Calculated properties

At the MACE-MPA-0 (machine-learned potential) level, infinite-layer SrCuO2 in P4/mmm (-1.2% biaxial strain in the (100) plane) shows a ΔE vs. the undeformed cell of 2.431 meV atom⁻¹ and an avg. in-plane stress (+ = tension) of -2.444 GPa.

According to PET-MAD-S 1.6 (machine-learned potential), Bi2O2Se in I4/mmm (-1.5% uniaxial strain along [100]) has a ΔE vs. the undeformed cell of 1.643 meV atom⁻¹ and a uniaxial stress σ (positive in tension) of -1.900 GPa.